beta-Si3N4 (P63/m), vacancy of N next to a vacancy of Si, on the N site with 3 Si neighbours at a mean 1.74 Å, net spin 0 μB at charge -1 and 1 μB at charge -2, in a metastable form at charge -2 / r2SCAN (remark: one charge is never the lowest (negative U); one vibration describes it poorly; the carrier changes its orbital on the way; from an extrapolated curve; such barriers missed their lab check, and real ones can be far lower) / classical capture barrier from the configuration-coordinate curves (electron capture at charge -1) 0.00 eV / Marcus capture barrier (electron capture at charge -1) 0.08 eV / classical capture barrier from the configuration-coordinate curves (hole capture at charge -2) 0.02 eV / Marcus capture barrier (hole capture at charge -2) 0.04 eV
zinc-blende gallium monoarsenide (F4̄3m, no. 216), Ga-site Ni, μ_tot(q = 0) = 3 μB, μ_tot(q = -1) = 2 μB / HSE06 (remark: a real capture probably passes through an excited state; from an extrapolated curve; such barriers missed their lab check, and real ones can be far lower) / classical capture barrier from the configuration-coordinate curves (electron capture at charge 0) 2.05 eV / Marcus capture barrier (electron capture at charge 0) 2.02 eV / Marcus capture barrier (hole capture at charge -1) 0.00 eV
4H-carborundum, Si-site Hg, Si(h) site, total magnetization 1 μ_B (q = -1) and 0 μ_B (q = -2) / DD-r²SCAN (remark: from an extrapolated curve; such barriers missed their lab check, and real ones can be far lower) / classical capture barrier from the configuration-coordinate curves (hole capture at charge -2) 2.03 eV
β-Ga2O3 (C2/m), N on O's site, on the O site with 3 Ga neighbours at a mean 1.87 Å, net spin 1 μB at charge 0 and 0 μB at charge -1, in a metastable form at charge -1 / DD-r²SCAN (remark: the host also self-traps holes; such barriers missed their lab check, and real ones can be far lower) / classical capture barrier from the configuration-coordinate curves (hole capture at charge -1) 1.84 eV / Marcus capture barrier (hole capture at charge -1) 1.56 eV
ferroelectric orthorhombic hafnium(IV) oxide, interstitial H atom, spin state with total moment 1 μB for defect charge 0 and 0 μB for defect charge -1, metastable form of the defect at charge 0 / DD-r²SCAN (remark: one charge is never the lowest (negative U); from an extrapolated curve; such barriers missed their lab check, and real ones can be far lower) / classical capture barrier from the configuration-coordinate curves (electron capture at charge 0) 0.22 eV / classical capture barrier from the configuration-coordinate curves (hole capture at charge -1) 0.30 eV
diamond (carbon), Ru on a lattice site, μ_tot(q = +1) = 1 μB, μ_tot(q = 0) = 0 μB / r2SCAN (remark: one charge would lose its carrier to a band; such barriers missed their lab check, and real ones can be far lower) / classical capture barrier from the configuration-coordinate curves (hole capture at charge 0) 0.46 eV / Marcus capture barrier (hole capture at charge 0) 0.58 eV
alpha-aluminum(III) oxide (R3̄c, no. 167), O-site Se, μ_tot(q = +5) = 1 μB, μ_tot(q = +4) = 0 μB / HSE06 (remark: it has rearranged away from the named sites; an unsure charge correction; such barriers missed their lab check, and real ones can be far lower) / classical capture barrier from the configuration-coordinate curves (hole capture at charge +4) 0.01 eV / Marcus capture barrier (hole capture at charge +4) 0.01 eV
InGaZnO4 (P2/m), vacancy of In next to a vacancy of O, with its cations ordered, on the In site with 6 O neighbours at a mean 2.19 Å and the O site with 3 In + 1 Zn neighbours at a mean 2.12 Å, net spin 1 μB at charge +2 and 2 μB at charge +1, in a metastable form at charge +2 / DD-r²SCAN (remark: may be a broken-symmetry spin state; one charge is never the lowest (negative U); from an extrapolated curve; such barriers missed their lab check, and real ones can be far lower) / classical capture barrier from the configuration-coordinate curves (hole capture at charge +1) 0.07 eV / Marcus capture barrier (hole capture at charge +1) 0.09 eV
wurtzite GaN (P63mc), Re on Ga's site, net spin 1 μB at charge +3 and 2 μB at charge +2 / HISS (remark: such barriers missed their lab check, and real ones can be far lower) / classical capture barrier from the configuration-coordinate curves (hole capture at charge +2) 0.00 eV / Marcus capture barrier (hole capture at charge +2) 0.00 eV
germanium-I, Ag on a lattice site, μ_tot(q = +1) = 0 μB, μ_tot(q = 0) = 1 μB / HSE06 (remark: the spin is unsure; the carrier changes its orbital on the way; from an extrapolated curve; such barriers missed their lab check, and real ones can be far lower) / classical capture barrier from the configuration-coordinate curves (hole capture at charge 0) 0.01 eV
quartz (silicon(IV) oxide) (P3₂21, no. 154), Si-site B, μ_tot(q = 0) = 1 μB, μ_tot(q = -1) = 0 μB / HISS (remark: one vibration describes it poorly; the carrier changes its orbital on the way; from an extrapolated curve; such barriers missed their lab check, and real ones can be far lower) / classical capture barrier from the configuration-coordinate curves (hole capture at charge -1) 0.26 eV
diamond cubic Si (Fd-3m), vacancy of Si next to interstitial H, net spin 1 μB at charge 0 and 2 μB at charge -1 / DD-r²SCAN (remark: the spin is unsure; the carrier changes its orbital on the way; such barriers missed their lab check, and real ones can be far lower) / classical capture barrier from the configuration-coordinate curves (electron capture at charge 0) 0.06 eV / Marcus capture barrier (electron capture at charge 0) 0.06 eV / Marcus capture barrier (hole capture at charge -1) 0.35 eV
hexagonal La2O3 (P-3m1), Zn on La's site, net spin 0 μB at charge -1 and 1 μB at charge -2 / r2SCAN (remark: one charge is never the lowest (negative U); one vibration describes it poorly; the host also self-traps holes; such barriers missed their lab check, and real ones can be far lower) / classical capture barrier from the configuration-coordinate curves (hole capture at charge -2) 2.19 eV
c-diindium trioxide, In-site Mo, indium site having 6 oxygen neighbours, mean distance 2.19 Å, excess of spin-up over spin-down worth 0 μB at charge +3 and 1 μB at charge +2 / HISS (remark: the host also self-traps holes; such barriers missed their lab check, and real ones can be far lower) / classical capture barrier from the configuration-coordinate curves (hole capture at charge +2) 0.18 eV / Marcus capture barrier (hole capture at charge +2) 0.15 eV
zinc-blende SiGe (F4̄3m, no. 216), Si-site Pt, ordered-alloy cell, N↑ − N↓ equivalent to 1 μB with defect charge -1 and 0 μB with defect charge -2 / r2SCAN (remark: the same atoms are lower as another defect; the spin is unsure; one charge would lose its carrier to a band; the carrier changes its orbital on the way; from an extrapolated curve; such barriers missed their lab check, and real ones can be far lower) / classical capture barrier from the configuration-coordinate curves (electron capture at charge -1) 0.13 eV / classical capture barrier from the configuration-coordinate curves (hole capture at charge -2) 1.55 eV
monoclinic zirconium(IV) oxide (P2₁/c, no. 14), interstitial F atom, spin state with total moment 2 μB for defect charge +1 and 1 μB for defect charge 0, metastable form of the defect at charge 0 / HSE06 (remark: the same atoms are lower as another defect; from an extrapolated curve; such barriers missed their lab check, and real ones can be far lower) / classical capture barrier from the configuration-coordinate curves (electron capture at charge +1) 1.87 eV / Marcus capture barrier (electron capture at charge +1) 1.92 eV